First-principles data

| Compound | Symmetry | Case | Functional | Result |
|---|---|---|---|---|
| TaIBr3 | #12 | - | HSE06+D3 | net magnetization 0.0 μB/atom |
| KMo4O6 | #127 | - | DFT (PBEsol) | shear modulus of elasticity 46 GPa; Young's modulus of elasticity 127 GPa |
| TlBiS2 | R-3m | - | r2SCAN meta-GGA | density 7.24 g/cm3; E_hull (compound itself excluded from the hull) -20 meV per atom |
| MgS5Br4 | #1 | - | r²SCAN+rVV10 | net magnetization 0.0 μB/atom |
| BiBO3 (bismuth orthoborate) | #167 | - | r2SCAN meta-GGA | net magnetization 0.0 μB/atom |
| Ba2IrO4 (1 1 1) | #5 | - | r2SCAN meta-GGA | surface energy σ 0.6 J/m2 |
| TiTa2ZnC2 | P63/mmc | - | r2SCAN meta-GGA | net magnetization 0.0 μB/atom |
| BaCoSi | #129 | - | r2SCAN meta-GGA | shear modulus of elasticity 17 GPa; Young's modulus of elasticity 43 GPa |
| La3ScO6 | #148 | - | r2SCAN meta-GGA | net magnetization 0.0 μB/atom |
| La4Rh2Au | I-42d | - | r²SCAN+rVV10 | compression modulus 61 GPa |
| NiZnP | #129 | - | r2SCAN meta-GGA | heat of formation -0.3 eV/atom |
| GdIn23As8Se24 | #8 | - | HSE06 hybrid DFT | calculated E_gap 0.9 eV |
| Cu2MgGeSe4 | #82 | - | r2SCAN meta-GGA | net magnetization 0.0 μB/atom |
| Ta4Rh3 | P6/mmm | (10-13) surface | r2SCAN meta-GGA | electron work function 4.2 eV |
| SnGeTeS | R3m | - | the study of doping limits (r²SCAN+rVV10, against HSE06's band edges) | EF − EV at the p-type doping limit -0.45 eV; n-type doping limit below the conduction band minimum 0.45 eV |
| Ba2Sr4Y3W6N18 | #71 | - | r2SCAN meta-GGA | atomic volume 14 Å³ per atom |